Simulation summary

| crystal | space group | case | functional | remark | result |
|---|---|---|---|---|---|
| zinc-blende BeSe | F-43m | +2% uniaxial strain along [110] | GFN1-xTB (tight binding) | - | energy relative to the unstrained cell 3.516 meV/atom; uniaxial stress, positive in tension 3.260 GPa |
| ReW3Se8 | P-6m2, no. 187 | uniaxially strained by +1.6% along [11-20], zero transverse strain | PBE+D3(BJ) | - | density of states within about 0.4 eV of the Fermi level 0.241 states/eV per atom; spin polarisation near the Fermi level 22.77 %; largest spin moment on one atom 0.416 μB; energy relative to the unstrained cell 1.958 meV/atom; uniaxial stress, positive in tension 2.056 GPa |
| PbAl2SnO6 | P-3m1 | - | SevenNet-l3i5 (machine-learned potential) | - | elastic constant C44 78.31 GPa |
| Al2GaNi9 | P4/mmm, no. 123 | uniaxially strained by +3% along [100], zero transverse strain | DFT (LDA) | doubtful | density of states within about 0.4 eV of the Fermi level 0.915 states/eV per atom; spin polarisation near the Fermi level -16.27 % |